Simulation summary

ωB97M-V/SMD//B3LYP-D4 with no outer waters gives the reaction [Zr(OH)₄(H₂O)₂] + C₆H₆O₃ ⇌ [Zr(C₆H₅O₃)(OH)₃(H₂O)] + 2 H₂O in aqueous solution (ligand, in any protonation state: maltolate) (remark: not checked against measurements, and ωB97M-V/SMD's mean absolute error on binding constants is 9.3 log units) a log10 of the equilibrium constant at 25 °C of 8.5 and a standard Gibbs energy of reaction at 25 °C of -48.7 kJ/mol.
PBEsol on HSE06 geometries predicts that a N_O center in zircon-type O₄SiZr (charge +3, spin 1, about C1 symmetry, nucleus: O with 1 N at 1.29 Å, 1 Si at 1.77 Å and 1 Zr at 2.71 Å, 1.29 Å from the atom with the most spin) (remark: this charge is never the stable one; a lower, rearranged state exists) has an isotropic ¹⁷O hyperfine coupling a of -8.43 MHz, an axial ¹⁷O hyperfine coupling b (A∥ = a + 2b) of 13.8 MHz, a quadrupole coupling eQVzz/h of ¹⁷O of -8.88 MHz and a net spin on the atom (in its Voronoi cell) of 0.321 electrons.
harmonic transition-state theory on r2SCAN+rVV10//rev-vdW-DF2 gives the reaction Hf(NH3)CpCl* → Hf(NH3)(Cp)* + Cl* on Hf/N-terminated HfN(100) (remark: the same calculation in rev-vdW-DF2 missed its lab check on barriers; a lower minimum than the products' lies just after the saddle) a log10 of the backward rate constant in s⁻¹ (300 °C, per site at unit coverages) of 9.9.
r2SCAN meta-GGA gives manganese diffusion via vacancies in NTa (P6̄m2, #187) (substitutional on the N site, paired with a N vacancy, chemical potentials limited by the elemental phases or spontaneous vacancy formation, competing compounds neglected) (remark: this method missed its lab check; diffusion in real samples may be far faster) an activation energy of diffusion with equilibrium vacancies (Ta-rich) of 5.82 eV and an activation energy of diffusion with equilibrium vacancies (N-rich) of 8.47 eV.
ωB97M-V/C-PCM//B3LYP-D4 gives wet-chemical oxidation of the Si-Si bond in the silicon model cluster SiH₃-SiH₃ by aqueous Cl₂ (one-step oxidation, [etchant] = 1 M, 3 extra explicit H2O) (remark: this method missed its lab check) a Gibbs energy barrier at 25 °C (largest rise from the reactants or any minimum reached first) of 101.3 kJ/mol and a log10 of the Eyring rate per bond in s⁻¹ (25 °C, 1 mol/L of etchant) of -5.0.
r2SCAN meta-GGA gives the (C_O + Liᵢ) complex in α-quartz O₂Si (μ_tot(q = +2) = 1 μB, μ_tot(q = +1) = 2 μB, q = +2 in a metastable atomic configuration) (remark: one charge is never the lowest (negative U); it has rearranged away from the named sites; the pair isn't bound at some charges; one vibration describes it poorly; from an extrapolated curve; such barriers missed their lab check, and real ones can be far lower) a Marcus capture barrier (hole capture at charge +1) of 0.27 eV.
DFT (PBEsol) gives the band of the antisymmetric La-O stretch of OH bonded to three La (mixed with the bend of OH bonded to three La; 2 modes per cell) at the reacting site after the step O-H* + MoO2Cl2 → O-MoO2Cl* + HCl on hydroxyl-terminated hexagonal La₂O₃(0001) with a surface OH density of 10.0 nm⁻² (slab model with a cell area of 1.2 nm²) (remark: not checked against measurements; one of several forms of this termination; the product may have lower forms; less sure, as it couples to atoms that were held) an infrared intensity (per cell, field normal to the surface) of 1.0 km/mol.
DD-r2SCAN gives a Mn_Zr center in monoclinic O₂Zr (μ_tot(q = +2) = 1 μB, μ_tot(q = +1) = 2 μB) (remark: the spin is unsure; may be a broken-symmetry spin state; such values missed their lab check) a vertical emission energy if radiative (electron capture at charge +2) of 4.05 eV.
r2SCAN ΔSCF on HSE06 geometries predicts that an Al atom (bonded to 1 H at 1.61 Å and 3 O at 1.72 to 1.83 Å; bonded to the added H; 2.4 Å into the amorphous Al2O3 from the interface) at an O vacancy with added 2 H (charge 0; 0.8 Å into the amorphous Al2O3 from the interface) in a stack of amorphous Al₂O₃ on an amorphous SiO₂ substrate (remark: atoms' shifts narrowly missed their lab check; one small model of the interface; the frozen core made Al's shifts 12% off in test molecules) has a core-level Al 2p binding-energy shift (relative to the mean line inside the amorphous Al2O3 without the defect) of -0.19 eV.
r2SCAN molecular dynamics gives the recoil ejection of Hf from the surface of monoclinic HfO₂(001), bare and reconstructed (single trajectory, 41.04 eV given to the Hf 0.92 Å lower than the top atom of the slab (5 Hf-O bonds to the surface), directed 50° off the outward normal along a random unobstructed azimuth, 1.06 nm² lateral cell, 0 K) (remark: may be off, as the trajectory didn't conserve energy well) a gain in potential energy (at 12.3 fs) of 3.59 eV, a gain in potential energy (at 25.65 fs) of 8.00 eV, a gain in potential energy (at 38.64 fs) of 10.73 eV, a gain in potential energy (at 54.2 fs) of 13.03 eV, a gain in potential energy (at 71 fs) of 14.32 eV and a gain in potential energy (at 90.57 fs) of 14.54 eV.
ωB97M-V//r2SCAN+rVV10 gives the reaction CH3* + H* → CH4(g) (recombinative desorption) at two bonded surface atoms (Ga-CH3 and As-H) on otherwise clean GaAs(110), strained by +3.0% in its plane (1.44 nm² cell) (remark: not checked against measurements) a reaction energy (to the separated products) of -0.02 eV, a reaction energy (to the adsorbed products, before desorption) of -0.24 eV and a desorption energy of the gaseous product of 0.22 eV.
HSE06-D3(BJ)//r2SCAN+rVV10 predicts that the reaction Zr* + 4 F* + 3 Si(CH3)3(OCH3)(g) → Zr vacancy + ZrF(OCH3)3(g) + 3 SiF(CH3)3(g) at a top Zr atom (originally bonded to 6 F) on amorphous ZrF4 (1.39 nm² cell) (remark: r2SCAN+rVV10 missed its lab check on which materials etch; one site of one small amorphous model) has an overall reaction energy per atom removed of 2.41 eV.